Calculated properties

gaseous MoO(acac), name: (acetylacetonato)oxomolybdenum
functional: binary-encounter-Bethe (BEB) theory on G0W0 levels//ωB97X-D3(BJ)
remark: not checked against measurements; a ground state's spin is unsure
σ_max (total electron-impact ionization): 23.5 Å²
electron energy at the ionization cross section maximum: 78 eV

gaseous GaCl(NMe3), name: chloro(trimethylamine)gallium
functional: binary-encounter-Bethe (BEB) theory on G0W0 levels//ωB97X-D3(BJ)
remark: this method missed its lab check
σ_max (total electron-impact ionization): 18.7 Å²

gaseous AlCl2Br, name: bromodichloroaluminium
functional: binary-encounter-Bethe (BEB) theory on G0W0 levels//ωB97X-D3(BJ)
remark: this method missed its lab check
σ_max (total electron-impact ionization): 13.2 Å²

gaseous CH2Cl2, name: dichloromethane
functional: binary-encounter-Bethe (BEB) theory on G0W0 levels//ωB97X-D3(BJ)
remark: this method missed its lab check
σ_max (total electron-impact ionization): 9.50 Å²

gaseous Ga(NHMe), name: (methylamido)gallium
functional: binary-encounter-Bethe (BEB) theory on G0W0 levels//ωB97X-D3(BJ)
remark: this method missed its lab check
σ_max (total electron-impact ionization): 9.37 Å²

gaseous GeH(NH2)2, name: diamidohydridogermanium
functional: binary-encounter-Bethe (BEB) theory on Hartree-Fock orbitals with an ωB97M-V threshold
remark: this method missed its lab check
σ_max (total electron-impact ionization): 8.98 Å²

gaseous Ga(allyl)2, name: bis(allyl)gallium
functional: binary-encounter-Bethe (BEB) theory on G0W0 levels//ωB97X-D3(BJ)
remark: this method missed its lab check
σ_max (total electron-impact ionization): 20.1 Å²

gaseous Ga(OAc), name: (acetato)gallium
functional: binary-encounter-Bethe (BEB) theory on G0W0 levels//ωB97X-D3(BJ)
remark: this method missed its lab check
σ_max (total electron-impact ionization): 11.2 Å²

gaseous TaF4(NHMe), name: tetrafluoro(methylamido)tantalum
functional: binary-encounter-Bethe (BEB) theory on G0W0 levels//ωB97X-D3(BJ)
remark: not checked against measurements
σ_max (total electron-impact ionization): 13.6 Å²
electron energy at the ionization cross section maximum: 100 eV

gaseous NClBr, name: bromochloronitrogen
functional: binary-encounter-Bethe (BEB) theory on Hartree-Fock orbitals with an ωB97M-V threshold
remark: this method missed its lab check
σ_max (total electron-impact ionization): 8.50 Å²

gaseous GaCl3(py), name: trichloro(pyridine)gallium
functional: binary-encounter-Bethe (BEB) theory on G0W0 levels//ωB97X-D3(BJ)
remark: this method missed its lab check
σ_max (total electron-impact ionization): 25.2 Å²

gaseous InMe(SiH3), name: methyl(silyl)indium
functional: binary-encounter-Bethe (BEB) theory on Hartree-Fock orbitals with an ωB97M-V threshold
remark: this method missed its lab check
σ_max (total electron-impact ionization): 12.1 Å²

gaseous SeCl(SH), name: chloro(sulfanyl)selenium
functional: binary-encounter-Bethe (BEB) theory on G0W0 levels//ωB97X-D3(BJ)
remark: this method missed its lab check
σ_max (total electron-impact ionization): 12.1 Å²

gaseous BH2(OMe), name: methoxyborane
functional: binary-encounter-Bethe (BEB) theory on G0W0 levels//ωB97X-D3(BJ)
remark: this method missed its lab check
σ_max (total electron-impact ionization): 7.11 Å²

gaseous AlH(CF3), name: hydrido(trifluoromethyl)aluminium
functional: binary-encounter-Bethe (BEB) theory on G0W0 levels//ωB97X-D3(BJ)
remark: this method missed its lab check
σ_max (total electron-impact ionization): 8.46 Å²

gaseous AlMe3(NHMe2), name: (dimethylamine)trimethylaluminium
functional: binary-encounter-Bethe (BEB) theory on Hartree-Fock orbitals with an ωB97M-V threshold
remark: this method missed its lab check
σ_max (total electron-impact ionization): 20.5 Å²

gaseous MgHEt, name: ethylhydridomagnesium
functional: binary-encounter-Bethe (BEB) theory on G0W0 levels//ωB97X-D3(BJ)
remark: this method missed its lab check
σ_max (total electron-impact ionization): 10.2 Å²

gaseous AlCl2(OPh), name: dichloro(phenoxo)aluminium
functional: binary-encounter-Bethe (BEB) theory on Hartree-Fock orbitals with an ωB97M-V threshold
remark: this method missed its lab check
σ_max (total electron-impact ionization): 21.5 Å²

gaseous TaF3Cl, name: chlorotrifluorotantalum
functional: binary-encounter-Bethe (BEB) theory on G0W0 levels//ωB97X-D3(BJ)
remark: not checked against measurements
σ_max (total electron-impact ionization): 10.8 Å²
electron energy at the ionization cross section maximum: 93 eV

gaseous B(SiH3)2, name: bis(silyl)boron
functional: binary-encounter-Bethe (BEB) theory on Hartree-Fock orbitals with an ωB97M-V threshold
remark: this method missed its lab check
σ_max (total electron-impact ionization): 11.1 Å²

gaseous ZnMe(CF3), name: methyl(trifluoromethyl)zinc
functional: binary-encounter-Bethe (BEB) theory on G0W0 levels//ωB97X-D3(BJ)
remark: this method missed its lab check
σ_max (total electron-impact ionization): 11.1 Å²

gaseous Te(SiH3), name: (silyl)tellurium
functional: binary-encounter-Bethe (BEB) theory on G0W0 levels//ωB97X-D3(BJ)
remark: this method missed its lab check
σ_max (total electron-impact ionization): 10.6 Å²

gaseous GaH2, name: gallium dihydride
functional: binary-encounter-Bethe (BEB) theory on G0W0 levels//ωB97X-D3(BJ)
remark: this method missed its lab check
σ_max (total electron-impact ionization): 4.57 Å²

gaseous Si(NHMe), name: (methylamido)silicon
functional: binary-encounter-Bethe (BEB) theory on Hartree-Fock orbitals with an ωB97M-V threshold
remark: this method missed its lab check
σ_max (total electron-impact ionization): 9.17 Å²

gaseous Y(EtCp)3, name: tris(ethylcyclopentadienyl)yttrium
functional: binary-encounter-Bethe (BEB) theory on G0W0 levels//ωB97X-D3(BJ)
remark: not checked against measurements
σ_max (total electron-impact ionization): 60.0 Å²
electron energy at the ionization cross section maximum: 70 eV

gaseous C3F6, name: hexafluoropropene
functional: binary-encounter-Bethe (BEB) theory on G0W0 levels//ωB97X-D3(BJ)
remark: this method missed its lab check
σ_max (total electron-impact ionization): 11.4 Å²

gaseous Sb(CF3)Cl2, name: dichloro(trifluoromethyl)antimony
functional: binary-encounter-Bethe (BEB) theory on G0W0 levels//ωB97X-D3(BJ)
remark: this method missed its lab check
σ_max (total electron-impact ionization): 15.3 Å²

gaseous SiMe2(OH), name: hydroxodimethylsilicon
functional: binary-encounter-Bethe (BEB) theory on Hartree-Fock orbitals with an ωB97M-V threshold
remark: this method missed its lab check
σ_max (total electron-impact ionization): 10.8 Å²

gaseous Co(SiH3)(CO)2, name: dicarbonyl(silyl)cobalt
functional: binary-encounter-Bethe (BEB) theory on G0W0 levels//ωB97X-D3(BJ)
remark: not checked against measurements; a ground state's spin is unsure
σ_max (total electron-impact ionization): 14.3 Å²
electron energy at the ionization cross section maximum: 85 eV

gaseous FeCpCl(CO)2, name: dicarbonylchloro(cyclopentadienyl)iron
functional: binary-encounter-Bethe (BEB) theory on G0W0 levels//ωB97X-D3(BJ)
remark: not checked against measurements
σ_max (total electron-impact ionization): 24.3 Å²
electron energy at the ionization cross section maximum: 86 eV

gaseous Zn(O2CH), name: (formato)zinc
functional: binary-encounter-Bethe (BEB) theory on Hartree-Fock orbitals with an ωB97M-V threshold
remark: this method missed its lab check
σ_max (total electron-impact ionization): 7.12 Å²

gaseous SiF3Br, name: bromotrifluorosilane
functional: binary-encounter-Bethe (BEB) theory on G0W0 levels//ωB97X-D3(BJ)
remark: this method missed its lab check
σ_max (total electron-impact ionization): 9.05 Å²